DFT results

(11-20)-oriented Mg2CdZnSe4 surface [#156], 6.3 Å thick
functional: PBEsol
surface energy: 0.4 J/m²

(100)-oriented Au5Cu surface [#65], 9.8 Å thick
functional: HSE12s
remark: doubtful: it includes the strain energy of another functional's geometry
surface energy: 1.0 J/m²

(001)-oriented Sr2TcO4 surface [#139], 6.4 Å thick
functional: r2SCAN
surface energy: 0.8 J/m²

(010)-oriented Ag2MnCr2S6 surface [#12], 10.2 Å thick
functional: LDA
remark: doubtful: it includes the strain energy of another functional's geometry
surface energy: 0.9 J/m²

Hf2CN [P4/nmm], (100) surface, 4.8 Å film
functional: HSE06
remark: doubtful: it includes the strain energy of another functional's geometry
surface energy: 3.7 J/m²

(11-20)-oriented ZrCuSn surface [#186], 4.4 Å thick
functional: PBEsol
surface energy: 1.5 J/m²

(100)-oriented Si7C surface [#121], 7.8 Å thick
functional: Tersoff (force field)
surface energy: 2.2 J/m²

(001)-oriented Zr2AuC surface [#63], 7.0 Å thick
functional: r2SCAN+SOC
remark: doubtful: it includes the strain energy of another functional's geometry
surface energy: 1.7 J/m²